Fe2Pt3Pd7 [C2/m], on the lattice of Fe2Pt3Ni7 | GGA-PBEsol | B_0: 529 GPa